Calculated properties

compound, system, method, remark, result
isolated Li⁰–As⁰ atom pair, "lowest state found, head-on (180° c.m. scattering), c.m. energies", scalar-relativistic Hartree-Fock, not checked against measurements, distance of closest approach (at 1 eV) 1.831 Å; distance of closest approach (at 3 eV) 1.612 Å; distance of closest approach (at 10 eV) 1.269 Å; distance of closest approach (at 30 eV) 0.933 Å; distance of closest approach (at 100 eV) 0.664 Å; distance of closest approach (at 300 eV) 0.4602 Å
an isolated pair of neutral Zn and Pt atoms, "lowest electronic state found, head-on collision, by centre-of-mass energy", scalar-relativistic r2SCAN, "not checked against measurements; lacks spin-orbit coupling, which matters here", distance of closest approach (at 1 eV) 1.833 Å; distance of closest approach (at 3 eV) 1.742 Å; distance of closest approach (at 10 eV) 1.577 Å; distance of closest approach (at 30 eV) 1.373 Å; distance of closest approach (at 100 eV) 1.119 Å
isolated Sc⁰–As⁰ atom pair, "lowest state found, head-on (180° c.m. scattering), c.m. energies", scalar-relativistic PBE0, not checked against measurements, distance of closest approach (at 1000 eV) 0.533 Å; distance of closest approach (at 3000 eV) 0.3679 Å
an isolated pair of neutral F and Hg atoms, "lowest electronic state found, head-on collision, by centre-of-mass energy", scalar-relativistic ωB97M-V, not checked against measurements, distance of closest approach (at 1 eV) 1.633 Å; distance of closest approach (at 3 eV) 1.548 Å; distance of closest approach (at 10 eV) 1.392 Å; distance of closest approach (at 30 eV) 1.202 Å; distance of closest approach (at 100 eV) 0.957 Å; distance of closest approach (at 300 eV) 0.732 Å